First-principles data

According to optB86b-vdW, a bilayer of boron phosphide on MoSSe (Se-Mo-S from the bottom) in AbA Bc stacking (atomic planes listed from the bottom, A/B/C for anions, layers strained to share one in-plane unit cell) (remark: not checked against measurements) has a VBM relative to the vacuum level above of -5.314 eV and a conduction band minimum relative to the top vacuum level of -4.474 eV. At the r2SCAN+rVV10 level, a free-standing (101) film of 6 cation layers cut from tetragonal (P42/nmc) HfO2 (indexed on a 3.6 × 3.6 × 5.2 Å cell, bare, doped with 2 N for O and 1 O vacancy per 45 Å² cell, dopants in the middle layers) (remark: not checked against measurements; the doped film is only metastable) shows an average bond-vector distortion on doping, cation layer 1 from the surface, two-face average of 0.18 Å, an average bond-vector distortion on doping, cation layer 2 from the surface, two-face average of 0.27 Å and an average bond-vector distortion on doping, cation layer 3 from the surface, two-face average of 0.17 Å. At the DD-PBE0 on HSE06 geometries level, germanium on the silicon site complexed with germanium on the silicon site in beta-Si3N4 (charge -1, spin 1/2, about C1 symmetry, nucleus: Si with 4 N at 1.66 to 1.74 Å, 3.07 Å from the atom with the most spin) (remark: this charge is never the stable one) shows a spin-up minus spin-down electron count in the atom's Voronoi cell of 0.030 electrons. According to r2SCAN+rVV10, a Cl atom (bonded to As and In of the surface) of reacted ClF3 (split into Cl (on As and In), F (on Ga), F (on In) and F (on Ga and In)) on bare In0.5Ga0.5As(110) (coverage 0.69 per nm²) (remark: the alloy is an ordered stand-in; other products may be lower) has a Cl–As bond length to the surface of 2.35 Å, a Cl–In bond length to the surface of 2.71 Å and a height h above the top non-H atom of the adsorbate-free slab of 0.7 Å.